Calculated properties

[r2SCAN+D3(BJ)] In₄TeSe₂S [#8], -4.5% biaxial strain in the (100) plane: cell parameter a = 17.84 Å, lattice parameter b = 3.880 Å, c lattice constant = 6.704 Å, density = 5.617 g/cm³, average nearest-neighbor distance ⟨dNN⟩ = 2.590 Å, minimum first-shell coordination distance d_min of Se = 2.595 Å
[PET-OMAD-S (machine-learned potential)] Ti₆Si₂As [#189]: C44 = 85.72 GPa, Poisson's ratio (Hill) = 0.297, polycrystalline longitudinal sound velocity = 6.779 km/s, transverse elastic wave velocity in the polycrystal = 3.641 km/s, Debye temperature (elastic) = 486.2 K